Simulation summary

| compound | case | method | Hirshfeld spin population per carbonyl ligand (minimum value) | maximum Hirshfeld spin on an individual carbonyl ligand |
|---|---|---|---|---|
| gaseous W(C2Me2)(CO)5⁺ | doublet, cation of: (2-butyne)pentacarbonyltungsten | ωB97X-D3(BJ) | 0.00 | 0.17 |